Ba2NiSi2 (space group Cmcm) | r²SCAN | density 4.87 g/cm³ | energy above competing phases 54 meV/atom | cohesive energy 4.10 eV/atom